Simulation summary

Q: What does r²SCAN with HSE06 band edges give for a vacancy on the O sublattice (VO) in triclinic BaAl2P4O14 (P-1) (Wyckoff position 2i (0.07, 0.68, 0.26))?
A: The emission FWHM at 300 K for electron capture in charge state +1 is 1.02 eV.